ωB97X-D3(BJ) predicts that an intermediate of the gas-phase ligand exchange ZrCl4 + Al(N(CH3)2)3 → Zr(N(CH3)2)Cl3 + Al(N(CH3)2)2Cl (singlet, with both the old and the new bonds) has an Al–Cl distance (bond formed in the reaction) of 2.25 Å and a MBO of the Al–Cl bond that forms in the reaction of 0.81.